Calculated properties

[PBEsol] hafnium molybdenum nitride (HfMoN2) (space group #187): formation energy from the elements = -1.07 eV/atom